First-principles data

r²SCAN predicts that ordered Sc0.6Ga0.2Al0.2N (space group R3m) (uniaxial strain ∥ [0001]: -3%) has a mean ε_trans of 0.817 %. LDA gives Y3AsTe2 (space group P-3m1) a DOS near EF (about ±0.2 eV) of 0.447 states/eV per atom. LDA gives MoHfZr (space group I4mm) a theoretical band gap of 0.00 eV. HSE06 gives NbWGe2Si2 (space group Cm) (remark: doubtful: it includes the strain energy of another functional's geometry) a formation energy per atom of -0.28 eV per atom.